We ran DFT (PBEsol) on Ca2La4In2SO (I4/mmm, #139) (remark: doubtful: the cell and its end members may not have kept one structure) and found that its energy of mixing from CaLa2InO and CaLa2InS in the P4/mmm structure is -4.490 meV/atom.